According to r2SCAN ΔSCF on r2SCAN+rVV10 geometries, an N atom (bonded to 3 F, and to Ru of the surface) of intact adsorbed NF3 on Ru(0001)-(2×2) with 0.25 ML of O in hcp sites (θ = 0.99 nm⁻²) (remark: its lab check passed, but had no case like this; at best metastable, as a reacted form is lower) has a N 1s BE (vs. E<sub>F</sub>, one-point calibration to experiment) of 405.20 eV.
According to PBEsol, the band of the antisymmetric C-H stretch of CH3 bonded to Si (4 modes per cell) at the reacting site before the step O-H* + O-SiMe2(NMe2)* → (O)2SiMe2* + HNMe2 (earlier: SiMe2(NMe2)2 binds at O-H and loses NMe2 as HNMe2) on a-SiO<sub>2</sub> surface at a coverage of 4.1 OH/nm² (A<sub>cell</sub> = 1.5 nm²) (remark: not checked against measurements; one small patch, and a learned potential made the glass) has an IR band intensity per simulation cell (electric field along the surface normal) of 4.2 km/mol.
At the LAK on r2SCAN geometries level, an O atom (neighbours Ga at 1.81 Å (which has 4 O), Ga at 1.82 Å (4 O), Zn at 2.00 Å (4 O); 2.37 Å from the defect) at an O vacancy (charge +2; the missing O was bonded to 1 In, 1 Ga and 1 Zn; nearest metals Zn at 2.0 Å, In at 2.3 Å, Ga at 2.5 Å, Zn at 3.1 Å and In at 3.3 Å) in a-InGaZnO<sub>4</sub> obtained at a quenching rate of 270 K ps⁻¹ (remark: such values missed their lab check; a learned potential made the glass) shows a C_Q (e²qQ/h) of ¹⁷O of 4.79 MHz and an electric field gradient asymmetry parameter of 0.53.
According to HSE06-D3(BJ)//r2SCAN+rVV10, the reaction Al(NMe3)* + NMe3(g) → Al(NMe3)2* at the added Al atom (originally bonded to 5 F) on α-AlF3(01-12) with one added AlF3 unit (1.92 nm² cell) (remark: not checked against measurements; a state may be metastable) has a ΔE<sub>uptake</sub> of the ligand of -0.89 eV.
According to transition-state theory on r2SCAN+rVV10 with PBEsol's prefactor, a Rh self-adatom on Rh(111) with 25 at.% Zr in the outermost layer (remark: not checked against measurements; the program warned about an electronic state; the slab's magnetism may be an artefact; the added element's arrangement is assumed) has a single-path hopping rate in the most favorable direction at 25 °C of 330000 s⁻¹, a single-path hopping rate in the most favorable direction at 100 °C of 7.6e+06 s⁻¹, a single-path hopping rate in the most favorable direction at 250 °C of 2.7e+08 s⁻¹ and a single-path hopping rate in the most favorable direction at 400 °C of 2e+09 s⁻¹.
At the HSE06 level, tetragonal (P42/nmc) ZrO2 with Si on 12.5% of the cation sites, with the dopants filling adjacent cation planes in turn, normal to the polar phase's a axis (stress-free, Zr28Si4O64 cell) (remark: not checked against measurements; the tetragonal cell is distorted, and is tetragonal only on average) shows a smallest of the three pseudocubic lattice parameters of 5.082 Å, a median of the three pseudocubic lattice parameters of 5.093 Å and a pseudocubic long-axis length of 5.163 Å.
At the HSE06 (partly with r2SCAN force constants) + T-matrix and Boltzmann transport level, In substituting for Si in zinc-blende Ge<sub>0.5</sub>Si<sub>0.5</sub> (ordered structure, -1 charge state, defect concentration 1×10²⁰ cm⁻³, electron-phonon scattering neglected) (remark: the same calculation in r2SCAN missed its lab check on dopants that give free carriers; the real, disordered material conducts heat much less well) shows a reduction in lattice thermal conductivity at room temperature of 62 % and an added lattice thermal resistivity Δ(1/κ<sub>L</sub>) at room temperature of 12 m K/kW.
At the rev-vdW-DF2 level, the H<sub>2</sub> adsorption complex on clean Mo(110) (coverage 0.89 per nm², reacted: split into 2 × H (on Mo), 1 H-H bond opened) (remark: the same calculation in r2SCAN+rVV10 missed its lab check; other products may be lower) shows an energy change on reactive adsorption of the gas-phase molecule (negative if exothermic) of -1.22 eV.
At the r2SCAN-D4//PBE0-D3(BJ) level, the gas-phase reaction B(NEtMe)3 → BH(NEtMe)2 + MeN=CHMe (remark: not checked against measurements) shows a heat of reaction at 298 K (ΔH, negative if exothermic) of 137.2 kJ/mol.
According to rev-vdW-DF2, the dissociation of adsorbed MoO(OH) into adsorbed MoO and OH on Si-terminated hexagonal MoSi<sub>2</sub>(10-11) (remark: this method puts whole depositions too far uphill) has a ΔE<sub>rxn</sub> (species adsorbed separately) of 0.26 eV.
At the PBE0-D3(BJ)/SMD//B3LYP-D4 with no outer waters level, the aqueous conversion of [Co(C2O4)(H2O)4] (octahedral, quartet, ligand bound by 2 carboxyl O) to [Co(C2O4)(H2O)3] (trigonal bipyramidal, quartet, ligand bound by 2 carboxyl O) (balanced by liquid water; ligand, in any protonation state: oxalate) (remark: not checked against measurements) shows a change in standard Gibbs free energy at 25 °C of 18.7 kJ/mol.
According to r2SCAN on r2SCAN+rVV10 geometries, substitutional W_Ti at the 180° domain boundary on (100) in tetragonal BaTiO<sub>3</sub> (a and b fixed to the SrTiO<sub>3</sub> lattice, q = +2, defect site (0.5, 0.5, 0.5) in the paraelectric reference cell, 65 Å² of wall per defect, wall kept planar as it moves) (remark: not checked against measurements) has an activation energy for motion of an equal area of pristine domain wall of 0.312 eV.
At the HSE06 level, an interstitial H atom neighboring an interstitial H atom in B1 magnesium oxide (charge +1, spin 1/2, about D2h symmetry, nucleus: O with 1 H at 1.11 Å and 4 Mg at 2.02 to 2.14 Å, with the most spin, mean of 2 alike) (remark: this charge is never the stable one) shows a local p-channel spin population (PAW-sphere projection) of 0.187 electrons.
According to PBEsol, the band of the bend of SiH bonded to three Si (10 modes per cell) at the reacting site before the step Si-H* + SiMe3(NMe2) → Si-SiMe3* + HNMe2 on hydrogen-terminated silicon (111) with one hydrogen atom on every surface atom (A<sub>cell</sub> = 1.2 nm²) has a harmonic band position averaged over modes with intensities as weights of 590 cm⁻¹.
According to r2SCAN+rVV10, wurtzite AlN alloyed with Sc at 41.7% of the cation sites ((0001) film biaxially strained by +1%, one Al<sub>28</sub>Sc<sub>20</sub>N<sub>48</sub> SQS, P reversal in 48 f.u., lowest path found, path unconstrained) has an average volume per cation in the transition-state structure of 23.36 Å^3, an axial ratio c/a of the saddle-point configuration of 1.447 and a calculated energy band gap (at the transition state) of 2.60 eV.
At the rev-vdW-DF2 on r2SCAN+rVV10 geometries level, the reaction Si-N + HBr → Si-Br + H-N of one molecule with one Si-N bond in hydrogenated amorphous silicon nitride (a-SiN:H, 20 at.% H, Si<sub>44</sub>N<sub>62</sub>H<sub>26</sub> supercell) (single typical site: bond length 1.74 Å, Si under attack with 4 N neighbors, departing N with 3 Si neighbors and angles to the bond of 116° and 126°) (remark: the same calculation in r2SCAN+rVV10 missed its lab check on reaction energies; the glass is a bond-switching model; the molecule splits at another bond first) shows a ΔE<sub>rxn</sub> (vs. free molecule + empty glass, negative = favourable) of 1.29 eV.
According to r2SCAN, an O atom (bonded to 1 In, 1 Ga and 1 Zn; 1.65 Å from the defect) at interstitial H (charge -1; as a hydroxyl; nearest metals Ga at 2.4 Å, Zn at 2.4 Å, Zn at 2.6 Å, Zn at 2.7 Å and Zn at 2.9 Å) in amorphous In-Ga-Zn-O (In:Ga:Zn = 2:1:2) (remark: not checked against measurements; a learned potential made the glass; metals trap two of the electrons, and in HSE06 such forms are almost never as stable as charge +1; includes a lasting rearrangement of the glass; without the cell's charged background, about 0.2 eV higher per unit of positive charge; with the core hole its sign may differ) has an O 1s XPS binding energy shift (initial-state approximation) referenced to the mean of all O sites in the defect-free film of -0.24 eV and an initial-state O 1s core-level binding energy shift relative to the same atom in the defect-free structure of 0.19 eV.
At the B2GP-PLYP-D3(BJ)//ωB97X-D3(BJ) level, the gas-phase dissociation Hf(NH2)2(NMe2) → Hf(NH2)(NMe2) + NH2 (remark: not checked against measurements) shows a BDE at 0 K of 4.27 eV.
At the rev-vdW-DF2 level, solid Al(C7H9O2)3 (C7H9O2 has SMILES CC(=O)C1=C([O-])CCC1) (molecular crystal, space group P21/c, 4 formula units per primitive cell) shows a mean distance between bonded aluminum and oxygen atoms of 1.905 Å, a minimum intermolecular C–H distance of 2.50 Å, a minimum intermolecular O–H distance of 2.31 Å and a closest approach of hydrogen atoms in different molecules of 2.13 Å.
According to r2SCAN+rVV10, tris(tert-butoxy)(hydroxy)silane adsorbed on bare W(110) slab (slab cell with a surface area of 1.13 nm²) (remark: crowded by its periodic images; the adsorbed molecule has a nearly broken bond) has a ΔE<sub>ads</sub> for the molecularly adsorbed state (negative = stable) of -2.05 eV.
At the r2SCAN+rVV10 level, ZrCp(NMe2)3 adsorbed on bare Co(0001) (molecularly adsorbed at 0.68 per nm²) shows an adsorption-induced deformation energy of the surface of 0.76 eV, a deformation energy of the adsorbate of 1.23 eV, an interaction energy of the deformed adsorbate and surface of -4.50 eV and an E<sub>ads</sub>,nl (nonlocal dispersion part of the adsorption energy) of -1.37 eV.
At the r2SCAN with a full core hole level, the mean spectrum of 8 random O atoms in a-InZnO (In:Zn = 1:1) (quenched structure 3, no defects, broadening of 1 eV, energy axis shifted so the ZnO peak matches experiment) (remark: not checked against measurements; a learned potential made the glass) shows an oxygen K-edge photoabsorption cross section at peak 1 of 2 of 0.99 Mb and an O K-edge XAS intensity at the top of peak 2 of 2 (as a cross section) of 0.83 Mb.
According to a collision-limit estimate on ωB97M(2)//PBE0-D3(BJ), the gas-phase reaction LaBr3 → LaBr2 + Br (remark: not checked against measurements) has an upper limit of log10 k∞ (k∞ in s⁻¹) at 200 °C of -33.3, an upper limit of log10 k∞ (k∞ in s⁻¹) at 300 °C of -24.6 and an upper limit of log10 k∞ (k∞ in s⁻¹) at 400 °C of -18.4.
At the rev-vdW-DF2 level, Ti(C<sub>6</sub>H<sub>6</sub>)<sub>2</sub>* decomposition to Ti(C<sub>6</sub>H<sub>6</sub>)* and C<sub>6</sub>H<sub>6</sub>* over the Si-terminated (210) facet of TiSi (lattice parameters ordered b < c < a) (remark: this method missed its lab check; DFT didn't follow the whole path) shows a forward barrier E<sub>a</sub>,fwd, referenced to the adsorbed reactant of 0.58 eV and a transition-state level on the energy profile, with the gas-phase reactant as zero of -0.45 eV.
According to optB88-vdW//r2SCAN+rVV10, the reaction Mo(CO)6 → MoC6O6(NH2)* (in which the surface's Si-N bond parts, with what it took from the surface in brackets) at a full inhibitor layer of acetylacetone (enol) (bound by Hacac + NH2* → C5H7O2* + NH3; 3.4 per nm²), less one molecule per cell, on a-Si<sub>3</sub>N<sub>4</sub> with an areal density of 4.3 per nm² for NH<sub>2</sub> and 4.3 per nm² for NH (slab cell with a surface area of 1.16 nm²) (remark: not checked against measurements; its edge-sharing tetrahedra may be unusually reactive; one patch of a glass that a learned potential made; the slab has a lower form) has a ΔE<sub>rxn</sub> (separated reactants → adsorbed products) of 0.00 eV.
According to transition-state theory on rev-vdW-DF2//r2SCAN+rVV10, the reaction [C4H4N]* + HfCp(NMe2)3 → NMe2* + [C4H4N]Hf(C5H5)(NMe2)2 (HfCp(NMe2)3 = (cyclopentadienyl)tris(dimethylamido)hafnium) at a full inhibitor layer of pyrrole (bound by pyrrole + OH* → C4H4N* + H2O; 3.3 per nm²) on amorphous HfO<sub>2</sub> with 6.7×10¹⁴ OH/cm² (surface cell area 1.19 nm², p = 10 Pa) (remark: not checked against measurements; one patch of a glass that a learned potential made; with estimated vibrations) has an Arrhenius activation energy of the gaseous product's desorption step, 250 °C of 0.86 eV and a common logarithm of k<sub>des</sub> in s⁻¹ for the volatile product at 250 °C of 12.9.
According to ωB97X-D3(BJ), the TS of the ligand exchange SiF<sub>4</sub>(g) + AlH(CH<sub>3</sub>)<sub>2</sub>(g) → SiHF<sub>3</sub>(g) + Al(CH<sub>3</sub>)<sub>2</sub>F(g) (singlet PES, step 2/2) has a Si–F distance (bond broken in the reaction) of 1.79 Å, a Mayer bond index of the Si-F bond that the reaction cleaves of 0.64, an Al–H distance (bond broken in the reaction) of 1.75 Å, a Mayer bond index of the Al-H bond that the reaction cleaves of 0.42, a Si-H bond distance (bond that forms during the reaction) of 1.62 Å and a Mayer bond order of the new Si–H bond made by the reaction of 0.55.
According to HSE06 on r2SCAN geometries, a Zn atom (bonded to 4 O; 3.05 Å from the defect) at an O vacancy holding two H (charge 0; as two H on metals; the missing O was bonded to 4 Zn; nearest metals Zn at 1.9 Å, Zn at 2.0 Å, Zn at 2.1 Å, Zn at 2.1 Å and Zn at 3.7 Å) in amorphous In-Ga-Zn oxide (In:Ga:Zn = 1:1:4) (remark: such values missed their lab check; a learned potential made the glass; includes a lasting rearrangement of the glass) has a ⁶⁷Zn quadrupole coupling constant (C_Q) of 17.0 MHz.
At the PBEsol level, wurtzite ZnO alloyed with Be at 33.3% of the cation sites (zero stress, one Zn<sub>32</sub>Be<sub>16</sub>O<sub>48</sub> special quasirandom structure (SQS)) (remark: the same calculation in r2SCAN+rVV10 missed its lab check) shows a high-frequency relative permittivity ε<sub>∞</sub> perpendicular to c of 4.13 and an ε∞ (E ∥ c) of 4.23.
At the r2SCAN-D4//ωB97X-D3(BJ) level, the gas-phase dissociation SnMe3(NH2) → SnMe3 + NH2 (remark: not checked against measurements) shows a BDE at 0 K of 3.07 eV.
According to HSE06, interstitial H near the interface of SiO2 on Si0.75Ge0.25(001) strained to Si (5.6 Å into the amorphous SiO2 from interface 1, bonded to 1 O at charge +1, bonded to 1 Si at charge -1) (remark: one site in one model; its depth differs with its charge; this method missed its lab check) has an ε(+1/-1) − E<sub>VBM</sub>, Si<sub>0.75</sub>Ge<sub>0.25</sub> of 0.70 eV, an E<sub>CBM</sub>(Si<sub>0.75</sub>Ge<sub>0.25</sub>) − ε(+1/-1) of 0.21 eV, an ε(+1/-1) − E<sub>VBM</sub>, a-SiO<sub>2</sub> of 4.78 eV and a (+1/-1) charge transition level below the CBM of amorphous SiO<sub>2</sub> of 2.70 eV.
At the r2SCAN+SOC + Boltzmann transport with a constant mean free path level, CaPb (No. 123) (structure optimized with r2SCAN) (remark: the same calculation in r2SCAN missed its lab check; the lattice has imaginary phonons at 295 K in one or more functionals; the mean Hall coefficient's sign depends on the scattering that is assumed; so anisotropic that a polycrystal's value can lie far from the mean) shows a low-field ordinary Hall constant at 295 K for a field applied along the a direction (positive if hole-like) of -4.20 ×10⁻¹⁰ m³/C, a low-field ordinary Hall coefficient R<sub>H</sub> at 295 K for B ∥ c of -1.39 ×10⁻¹⁰ m³/C and a directionally averaged low-field Hall coefficient R<sub>0</sub> at T = 295 K of -3.27 ×10⁻¹⁰ m³/C.